Calculated properties

r²SCAN+rVV10 gives the band of the antisymmetric C-H stretch of CH2 bonded to C and N (the lower in wavenumber of 2 such; one mode per cell) at the reacting site after the step Hf(NEtMe)4 → Hf(NEtMe)3* + NEtMe* on bare Ge(100), with buckled dimers (p(2×2)) (1.3 nm² cell) (remark: the product may have lower forms) an average length of the stretching bonds of 1.102 Å and a Cartesian spring constant between the bonded atoms along the internuclear axis of 27.1 eV/Å². DD-r²SCAN predicts that Zn on Al's site next to a vacancy of Al in wurtzite AlN [P63mc] (in its lowest form at each charge) (remark: the pair may not be bound; not checked against measurements) has a P$_{min}$ (q = -2, E$_F$ at VBM), lowest principal value of the elastic dipole tensor P$_{ij}$ (P > 0 for expansion) of -2.7 eV, a middle principal elastic dipole moment at charge -2, Fermi level at VBM (sign convention: positive expands the crystal) of 19.2 eV and an elastic dipole tensor, max. principal value (q = -2, E$_F$ at VBM, > 0 for expansion) of 22.4 eV. PBEsol on HSE06 geometries gives a Hf atom occupying an Al lattice site next to a missing Al atom in sapphire (aluminum(III) oxide) (charge +1, spin 3/2, about C1 symmetry, nucleus: O with 3 Al at 1.89 to 1.95 Å, 3.23 Å from the atom with the most spin) (remark: the ground state is unsure) an a$_{iso}$(¹⁷O) of -9.20 MHz, an axial component of the ¹⁷O hyperfine tensor, (A∥ − A$_{iso}$)/2 of -31.5 MHz, a ¹⁷O quadrupolar coupling constant C$_Q$ of -9.29 MHz and a Voronoi atomic spin population ρ of 0.627 electrons. ωB97M-V//ωB97X-D3(BJ) predicts that the gas-phase reaction MoH2Cp2 + Si(OH)(CH3)(OSiH3)2 → MoH(OSi(CH3)(OSiH3)2)Cp2 + H2 (second reactant: a molecular model of a silanol beside a methyl; surface modeled: a low-k organosilicate) (remark: not checked against measurements) has a ΔH$_r$(T = 298 K) of -8.4 kJ/mol, a Gibbs free energy of reaction at 100 °C and 1 bar of 26.8 kJ/mol, a Gibbs free energy of reaction at 200 °C and 1 bar of 36.0 kJ/mol, a Gibbs free energy of reaction at 300 °C and 1 bar of 45.0 kJ/mol and a Gibbs free energy of reaction at 400 °C and 1 bar of 53.9 kJ/mol. HSE06 predicts that C on O's site next to interstitial Cu in alpha-quartz SiO2 [P3221] (in its lowest form at each charge) (remark: the spin is unsure; the supercell may bias an open shell's anisotropy; not checked against measurements) has an ε(+1/0) − E$_{VBM}$ at ΔV/V = -1.5% (hydrostatic) of 3.116 eV, an ε(+1/0) − E$_{VBM}$ at ΔV/V = +1.5% (hydrostatic) of 3.061 eV, a CTL (+1/0) referenced to the valence band edge, -2% in-plane biaxial strain on (001) of 3.155 eV, a CTL (+1/0) referenced to the valence band edge, +2% in-plane biaxial strain on (001) of 3.018 eV, a thermodynamic transition level (+1/0) relative to the valence band maximum, uniaxial stress along [100] giving -1% strain, energetically preferred orientation of 3.112 eV and a thermodynamic transition level (+1/0) relative to the valence band maximum, uniaxial stress along [100] giving +1% strain, energetically preferred orientation of 3.070 eV. binary-encounter-Bethe (BEB) theory on G0W0 levels//ωB97X-D3(BJ) gives gaseous MnI2 (name: manganese diiodide) (remark: not checked against measurements) a rate coefficient for ionization by electron impact (Maxwell–Boltzmann distribution, k_BT_e = 2 eV) of 7.8e-16 m³/s, a rate coefficient for ionization by electron impact (Maxwell–Boltzmann distribution, k_BT_e = 3 eV) of 5.6e-15 m³/s, a rate coefficient for ionization by electron impact (Maxwell–Boltzmann distribution, k_BT_e = 5 eV) of 3.1e-14 m³/s and a rate coefficient for ionization by electron impact (Maxwell–Boltzmann distribution, k_BT_e = 10 eV) of 1.3e-13 m³/s. LAK on r²SCAN geometries predicts that an In atom (neighbours O at 2.10, 2.15, 2.21 and 2.58 Å; nearest metal Ga at 2.98 Å; 3.49 Å from the defect) with the most spin in its sphere at an O vacancy holding one H (charge 0; as H on metal; the missing O was bonded to 3 Ga and 1 Zn; nearest metals Ga at 1.7 Å, Ga at 1.9 Å, Ga at 2.5 Å, Zn at 2.7 Å and Ga at 3.6 Å) in amorphous oxide with a metal composition of In:Ga:Zn = 1:4:1 (remark: not checked against measurements; a learned potential made the glass; it may ionize in a larger cell; the isotropic part lacks core polarization; this form is never the stable one in HSE06) has an A$_{iso}$(¹¹⁵In) of 6588 MHz, a principal hyperfine parameter A$_{ii}$ of ¹¹⁵In (smallest in magnitude) of 6509 MHz, an intermediate-magnitude principal value of the ¹¹⁵In hyperfine tensor of 6517 MHz and an A$_{max}$(¹¹⁵In) (hyperfine principal value of largest magnitude) of 6738 MHz. PBEsol on r²SCAN+rVV10 geometries gives a freestanding (110)-oriented rutile GeO$_2$ (P42/mnm) film 6 cation layers thick (bare 2×1 supercell of 36 Å² with 2 Sc substituting for Ge and 1 O vacancy, dopants in cation layer 2 from the surface) (remark: the same calculation in r2SCAN+rVV10 missed its lab check) an E$_{seg}$, energy with the dopants at the segregated site minus that with them at the film center of -0.213 eV per Sc. HSE06 predicts that C on Sb's site in Al2SbAs [P-4m2] (an ordered alloy) (remark: not checked against measurements) has a highest stable charge state of 0.00 e and a lower limit of the stable charge states of -1 e. PW6B95-D3(BJ)//ωB97X-D3(BJ) gives the reactant adduct Sb(N(CH$_3$)$_2$)3···OH of the gas-phase abstraction leading to Sb(CH$_3$NCH$_2$)(N(CH$_3$)$_2$)2 + H$_2$O (doublet state) (remark: not checked against measurements) a ΔH_298 with respect to the isolated reactants of -154.2 kJ/mol. r2SCAN gives a Be atom occupying a Si lattice site next to a Mg atom occupying a Si lattice site in 4H-carborundum (hexagonal–hexagonal Si site pair, spin magnetic moment 1 μB at charge -1 and 0 μB at charge -2, in a higher-lying local minimum at charge -2) (remark: the spin is unsure; such values missed their lab check) an E(q = -1, R$_{eq}$ of q = -2) − E(q = -1, R$_{eq}$ of q = -1) of 0.21 eV, a Huang–Rhys factor in charge state -1, starting from the geometry of charge state -2 of 2.9, a ħΩ (charge -1, -1/-2 configuration coordinate) of 55 meV, an E(q = -2, R$_{eq}$ of q = -1) − E(q = -2, R$_{eq}$ of q = -2) of 0.29 eV, a Huang–Rhys factor in charge state -2, starting from the geometry of charge state -1 of 3.8 and a ħΩ (charge -2, -1/-2 configuration coordinate) of 65 meV. DLPNO-CCSD(T)/CBS//B3LYP-D4 plus ωB97M-V/SMD solvation gives HF + Zr(OH)$_3$(OZrF$_2$(OH)) → ZrF$_3$(OH) + Zr(OH)$_4$ (in water) (undissociated species, c = 1 mol/L, pure H2O as implicit solvent only) (remark: checked against only a few measurements; the continuum hydrates HF too weakly) a free-energy change ΔG from reactants to products at 25 °C of -33.0 kJ/mol. a mean-field microkinetic model on rev-vdW-DF2 (worse than guessing on published processes) predicts that Ir thermal ALD on Ir(111) with Ir(Me-amd)(CO)$_2$ precursor and CH$_3$OH co-reactant (doses: 10 Pa for 2 s then 100 Pa for 10 s, with 5 s purges, Me-amd: N,N'-dimethylacetamidinate) (remark: this model missed its lab check; the model has no sink for the precursor's carbon, so any that stays limits growth; no growth of Ir, with solid C favoured; that may be false, as this functional puts deposition too far uphill) has a net number of Ir atoms deposited per unit area per cycle at 100 °C of 0.019 atoms/nm². harmonic transition-state theory on rev-vdW-DF2 gives the reaction RuCl2(CO)3* + Si* → RuCl(CO)3* + SiCl* on the Ru(0001) surface (remark: this method missed its lab check on barriers; a ligand is bound by another atom than usual; only an estimate, as no saddle converged; further bonds break past the saddle) a log10 of the reverse rate constant in s⁻¹ at 300 °C, per site at unit coverages of 3.4. r²SCAN on HSE06 geometries predicts that a S atom occupying an O lattice site in monoclinic gallium sesquioxide (charge +1, spin 1/2, on the O site with 3 Ga at a mean 1.91 Å, about C1 symmetry, nucleus: Ga with 6 O at 1.92 to 2.06 Å, 3.25 Å from the atom with the most spin) (remark: this charge is never the stable one; the isotropic part lacks core polarization; in a test radical the isotropic part was over 25% off the all-electron value) has an isotropic hyperfine parameter a(⁶⁹Ga) of -25.6 MHz and a ⁶⁹Ga anisotropic hyperfine parameter b (A∥ = a + 2b) of -0.45 MHz. r2SCAN gives an O atom (bonded to 2 In and 1 Ga; 2.80 Å from the defect) at an O vacancy holding two H (charge +2; as one H on metal and a hydroxyl; the missing O was bonded to 2 In and 2 Ga; nearest metals Ga at 1.8 Å, In at 2.4 Å, Ga at 2.4 Å, In at 2.4 Å and Ga at 3.4 Å) in amorphous indium gallium oxide with an atomic In:Ga ratio of 3:1 (remark: not checked against measurements; a learned potential made the glass; without the cell's charged background, about 0.2 eV higher per unit of positive charge; with the core hole its sign may differ) a ΔE$_B$(O 1s, initial state) with respect to the pristine-film O average of 0.01 eV and an initial-state O 1s core-level binding energy shift relative to the same atom in the defect-free structure of 0.10 eV. PBEsol on HSE06 geometries predicts that an Ir atom occupying an In lattice site in c-diindium trioxide (charge +3, spin 3/2, on the In site with 6 O at a mean 2.18 Å, about S6 symmetry, nucleus: Ir with 6 O at 1.93 Å, part of the defect and with the most spin) (remark: transition-metal guests' couplings missed their lab check; the orbital term is left out, and may be large; the isotropic part lacks core polarization) has an anisotropic ¹⁹³Ir hyperfine constant b (A∥ = a + 2b) of 0.34 MHz. HISS predicts that a C atom occupying a Si lattice site next to a Hf atom occupying a Si lattice site in β-trisilicon tetranitride (spin magnetic moments of 1 and 0 μB in charge states +1 and 0, respectively, metastable in charge state +1) (remark: such values missed their lab check) has an emission FWHM at 0 K for electron capture in charge state +1 of 0.55 eV. DD-PBE0 on HSE06 geometries gives an In atom occupying a Sn lattice site in rutile tin(IV) oxide [P4$_2$/mnm, no. 136] (charge +1, spin 1, about C2v symmetry, nucleus: Sn with 6 O at 2.06 to 2.07 Å, 3.73 Å from the atom with the most spin, mean of 2 alike) a Voronoi atomic spin population ρ of 0.000 electrons. LAK on r²SCAN geometries gives InAlP$_2$ (P-4m2) with O replacing 1.56% of the P atoms, i.e. 3.4×10²⁰ O atoms per cm³ (ordered alloy, periodically repeated neutral dopants, lattice constants fixed at the undoped r2SCAN values, no SOC) (remark: not checked against measurements; other states lie between the host-like edges) a calculated HOMO–LUMO gap of the doped supercell over the sampled k-points of 0.611 eV. LC-ωPBE-D3(BJ)/SMD//B3LYP-D4 gives the wet-etch reaction in which HF in water breaks the Si-Si bond of silicon modeled as a Si(OH)$_3$-SiH(SiH$_3$)$_2$ cluster (extra explicit waters: 3, etchant: 1 M, mechanism: associative) (remark: this method missed its lab check; the change with temperature is unreliable) a log₁₀(k$_{TST}$/s⁻¹) per bond (80 °C, [etchant] = 1 M) of -0.6. PBE0-D3(BJ) on r²SCAN+rVV10 geometries gives the reaction La-O + HF → La-F + H-O of one molecule with one La-O bond in amorphous La2Hf2O7 (at one 2.55 Å bond picked as typical, with the attacked La bonded to 8 O, and the leaving O to 1 Hf and 3 La at angles of 90°, 102° and 103° to the bond) (remark: the same calculation in r2SCAN+rVV10 missed its lab check on reaction energies; a learned potential made the glass; other bonds change too; the search is unsure in glasses with a metal; the molecule falls apart with no barrier; the attacked bond doesn't fully break) a ΔE$_r$ with respect to the isolated gas molecule and the empty glass host (exothermic if < 0) of -0.30 eV. r²SCAN+rVV10 gives a slab model of the orthorhombic Pca21 Hf$_{0.5}$Zr$_{0.5}$O$_2$ (100) surface (free-standing, 6 cation layers) ([001] polar axis, layer-by-layer Hf/Zr ordering, biaxial strain ε = +3%, adsorbate-free) (remark: the same calculation in HSE06 missed its lab check; it may have no barrier to the lower form; only metastable; the k-mesh can miss a band edge) an ionisation energy I from bulk E$_v$ at the surface with positive bound charge of 7.26 eV. optB88-vdW//rev-vdW-DF2 predicts that the reaction CH3CH2CH3* → CH3CHCH3* + H* on Al-terminated Ni2Al3(10-11) (remark: not checked against measurements) has a reaction energy at infinite separation of the adsorbed species of -0.46 eV. transition-state theory with Eckart tunneling on ωB97M-V//ωB97X-D3(BJ) predicts that the homogeneous gas reaction in which RhCl(CO) oxidatively adds PH$_3$ to afford RhH(PH$_2$)Cl(CO) (remark: this method missed its lab check on rates; in ωB97M-V at 300 °C it's limited by collisions, so only an upper bound; needs a change of spin, so may be far slower; another path, which needs no crossing of spins, may set the rate; overstated, as the saddle lies below the reactants; may be far slower at low pressure) has a high-pressure-limit log₁₀(reaction efficiency per collision) on the singlet PES at 100 °C of 0.0, a high-pressure-limit log₁₀(reaction efficiency per collision) on the singlet PES at 200 °C of 0.0, a high-pressure-limit log₁₀(reaction efficiency per collision) on the singlet PES at 300 °C of 0.0 and a high-pressure-limit log₁₀(reaction efficiency per collision) on the singlet PES at 400 °C of -0.1. binary-encounter-Bethe (BEB) theory on G0W0 levels//ωB97X-D3(BJ) predicts that gaseous VEt4 (name: tetraethylvanadium) (remark: not checked against measurements) has a maximum total ionisation cross section by electron impact of 30.3 Å² and an incident electron energy at maximum ionization cross section of 71 eV. HSE06 gives a Ta atom occupying a Hf lattice site next to an Y atom occupying a Hf lattice site in baddeleyite-type hafnium(IV) oxide (charge +1, spin 1/2, about C1 symmetry, nucleus: Y with 7 O at 2.16 to 2.37 Å, part of the defect, 2.37 Å from the atom with the most spin) (remark: the isotropic part lacks core polarization) an A$_{iso}$(⁸⁹Y) of 2.53 MHz and an axial component b of the ⁸⁹Y hyperfine tensor (where A∥ = a + 2b) of -0.25 MHz. rev-vdW-DF2 gives SiH$_4$* scission to SiH$_3$* + H* on Si-terminated IrSi (011) (axis convention b < a < c) precovered by 8.9 Cl nm⁻² (lateral cell area: 1.57 nm²) (remark: this method missed its lab check on clean surfaces' barriers; any barrier to entering the layer is left out) an apparent activation barrier, referenced to the gas-phase reactant of 0.17 eV. PBEsol on r²SCAN geometries predicts that a W atom occupying a Ti lattice site in titanium disilicide (TiSi$_2$) [Cmcm, no. 63] (rich limits from the elemental reference phases or the onset of spontaneous vacancy formation, neglecting secondary compound phases) (remark: not checked against measurements) has a solution energy of W under Ti-rich conditions, relative to bulk W of 1.83 eV and a solution energy of W under Si-rich conditions, relative to bulk W of -0.19 eV. r2SCAN predicts that Zn$_2$SnO$_4$ (P$_{4122}$) doped with W on 6.25% of the Sn sites (7.7×10²⁰ cm⁻³) (neutral dopants in a periodic supercell, undoped r2SCAN lattice parameters, without SOC) (remark: the same calculation in HSE06 missed its lab check; dopant states pin the Fermi level, so the carrier count is an estimate) has a calculated doping-induced band gap change between the host-like band edges of 0.057 eV. r2SCAN gives an O atom (bonded to 1 In, 2 Ga and 1 Zn; 3.70 Å from the defect) at interstitial H (charge -1; as a hydroxyl; nearest metals Ga at 2.4 Å, Ga at 2.5 Å, In at 2.6 Å, In at 2.7 Å and Zn at 3.2 Å) in amorphous oxide with a metal composition of In:Ga:Zn = 3:1:2 (remark: such values missed their lab check; a learned potential made the glass; it may ionize in a larger cell; metals trap two of the electrons, and in HSE06 such forms are almost never as stable as charge +1) a ¹⁷O C_Q of -2.79 MHz and a η (EFG) of 0.80. HSE06 gives an O vacancy near the interface of amorphous La2O3 on amorphous SiO2 (5.8 Å into the amorphous La2O3 from interface 2, at a site bonded to 3 La) (remark: one site in one model; the glass itself may hold the carrier; a lower structure may be missing; this method missed its lab check) a thermodynamic charge-state transition energy (+2/+1) measured from the valence band top of amorphous La$_2$O$_3$ of 3.90 eV, a trap level (+2/+1) below E$_C$ of a-La$_2$O$_3$ of 0.82 eV, a thermodynamic charge-state transition energy (+2/+1) measured from the valence band top of amorphous SiO$_2$ of 5.96 eV and a trap level (+2/+1) below E$_C$ of a-SiO$_2$ of 1.51 eV.